{"compound": "CHCHCCH(O)CH2CH2CC adsorbed on Rh(100)", "method": "r²SCAN+rVV10//rev-vdW-DF2", "remark": "the same calculation in rev-vdW-DF2 missed its lab check", "ΔE_form with CH4, H2O and H2 gases as the energy reference [eV]": 7.25}
{"compound": "Si_C near the interface of 4H-SiC(11-20) capped with nitrided SiO2", "system": "3.8 Å into the 4H-SiC from interface 2, at a site bonded to 4 Si, Fermi level at the VBM of 4H-SiC, against Si and graphite", "method": "HISS", "remark": "one site in one model; not checked against measurements", "formation energy for a defect charge of +2 [eV]": 3.60, "formation energy for a defect charge of +1 [eV]": 3.75, "formation energy for a defect charge of 0 [eV]": 4.40}